Computed values

Q: What does r2SCAN give for NbV3Ga2 (space group C2/m, no. 12)?
A: The states at the Fermi level per eV per atom of its element (Nb 4d) is 0.52, the states at the Fermi level per eV per atom of its element (V 3d) is 0.81, the states at the Fermi level per eV per atom of its element (Ga 4s) is 0.011 and the states at the Fermi level per eV per atom of its element (Ga 4p) is 0.098.